{"compound": "TiV2Ru2", "space_group": "I4/mmm", "system": "(107) surface", "method": "DFT-r2SCAN", "surface energy [J/m2]": 2.90}
{"compound": "La2SnO", "space_group": "I-42d", "system": "(310) surface", "method": "DFT-r2SCAN", "surface energy [J/m2]": 0.70}
{"compound": "Hf12O23", "space_group": "P1", "system": "(20-1) surface", "method": "DFT-r2SCAN", "surface energy [J/m2]": 1.24}
{"compound": "GaReSi (111) surface", "space_group": "Fdd2", "method": "DFT-r2SCAN", "remark": "may be polar", "surface energy [J/m2]": 1.81}
{"compound": "Al2Ag6Zr (109) surface", "space_group": "I4/mmm", "method": "DFT-PBEsol", "surface energy [J/m2]": 1.18}
{"compound": "AlZr3Ge2Si3 (101) surface", "space_group": "Fdd2", "method": "DFT-r2SCAN", "surface energy [J/m2]": 1.46}
{"compound": "Zn2HgSi3As6 (011) surface", "space_group": "Fdd2", "method": "DFT-r2SCAN", "surface energy [J/m2]": 0.78}
{"compound": "Ti3Ge2N6 (0001) surface", "space_group": "R-3m", "method": "DFT-r2SCAN", "surface energy [J/m2]": 0.06}